DFT results

Pb$_{5}$CdSeTe$_{5}$ [P3m1, #156], -0.8% biaxial strain in the (0001) plane by DFT-r2SCAN -> hole mass (harmonic mean over directions) 0.197 m_e, energy relative to the unstrained cell 0.980 meV/atom, mean in-plane stress, positive in tension -0.536 GPa
CaCuFeGe2 [I-4m2] by PBEsol+DMFT (remark: not the ground state) -> largest lasting moment of a d shell in the paramagnet 1.443 μB, largest instantaneous moment of a d shell 2.123 μB, mass enhancement of the quasiparticles 2.867
VPd$_{7}$ [I4/mmm, #139], +1% biaxial strain in the (110) plane by DFT-r2SCAN -> volume 14.8 Å³ per atom
MoP$_{2}$ (molybdenum diphosphide) [C2/m, #12], +2.4% uniaxial strain along [001], other dimensions held by DFT-HSE06 -> density of states within about 0.2 eV of the Fermi level 0.128 states/eV per atom, energy relative to the unstrained cell 9.649 meV/atom, uniaxial stress, positive in tension 9.235 GPa
Ir$_{3}$PbB [R$\bar{3}$m, #166] by DFT-r2SCAN -> volume 15.0 Å³ per atom
ZrWTi$_{3}$C$_{5}$ [R3m, #160] by DFT-PBEsol -> density of states within about 0.2 eV of the Fermi level 0.265 states/eV per atom
HgFe [P4/mmm, #123] by DFT (LDA) (remark: not the ground state) -> computed band gap 0.00 eV
ZrMoWO$_{8}$ [Cm, #8] by revTPSS -> volume 17.4 Å³ per atom
CuAu-type InGaP$_{2}$, -2.4% biaxial strain in the (001) plane by CHGNet 0.3.0 (machine-learned potential) -> energy relative to the unstrained cell 3.425 meV/atom, mean in-plane stress, positive in tension -1.069 GPa
ilmenite LN, +1.5% uniaxial strain along [1-100] by QSGW -> computed smallest direct gap 6.938 eV [lab value: unstrained LiNbO3 (R3c): smallest direct gap = 4.3 eV (single crystal, 298 K, direct transition)]
RbVN$_{2}$ [Fd$\bar{3}$m, #227] by DFT (LDA) -> volume 16.7 Å³ per atom
NiPt$_{2}$ [Cmmm, #65] by AM05 (remark: doubtful: it includes the strain energy of another functional's geometry) -> formation energy -0.03 eV per atom
CdAsI [P2$_{1}$/m, #11] by r2SCAN+D3(BJ) -> formation energy -0.47 eV per atom
CoAuCu$_{4}$ [Pmmm, #47] by DFT (LDA) -> density of states within about 0.2 eV of the Fermi level 0.760 states/eV per atom, spin polarisation near the Fermi level -61.33 %, largest spin moment on one atom 1.362 μB
K$_{2}$TlBr$_{3}$ [Immm, #71] by vdW-DF2 -> elastic Debye temperature 143.8 K
ZnIn$_{2}$SnSb$_{4}$ [Amm2, #38] by DFT-r2SCAN -> volume 33.4 Å³ per atom